1. amorphous SiO₂ bearing free OH, reconstructed and then loaded with 5.5 HF per square nanometre, recoil ejection of OSiF2(OH) from the surface, T = 0 K, supercell area 1.45 nm², one trajectory following a 14.4 eV outward normal recoil of the whole OSiF₂(OH) species, with its O atom 2.54 Å deeper than the topmost atom and 1 O–Si bond to the surface: r2SCAN molecular dynamics (remark: a learned potential made the glass) magnetic moment summed over the atomic spheres of the OSiF₂(OH) at 10.3 fs 0.00 Bohr magnetons, magnetic moment summed over the atomic spheres of the OSiF₂(OH) at 20.8 fs 0.00 Bohr magnetons, magnetic moment summed over the atomic spheres of the OSiF₂(OH) at 34.3 fs 0.00 Bohr magnetons, magnetic moment summed over the atomic spheres of the OSiF₂(OH) at 49.3 fs 0.00 Bohr magnetons, magnetic moment summed over the atomic spheres of the OSiF₂(OH) at 71.8 fs 0.42 Bohr magnetons, magnetic moment summed over the atomic spheres of the OSiF₂(OH) at 101.8 fs 0.79 Bohr magnetons